As1 Be1 P1 in P21, monoclinic / hybrid DFT (HSE06) / formation energy: -0.25 eV per atom
Ag2TeBr6 in R-3 / r²SCAN+D4 / formation energy: -0.42 eV per atom